First-principles data

With rev-vdW-DF2, we obtain for B6 N5 P1 in Cm (-1.5% equibiaxial strain in (001)) (remark: doubtful: the result may have an error that comes from the set-up or the analysis) a perpendicular strain ε_⊥ along the (001) normal of 4.009 %. Calculations on Co6 Ge6 Hf1 in P6/mmm ((0001) plane strained biaxially by +2.4%, remaining dimensions unchanged) with DFT-PBEsol (remark: doubtful) yield an E_strained − E_unstrained of 17.84 meV atom⁻¹.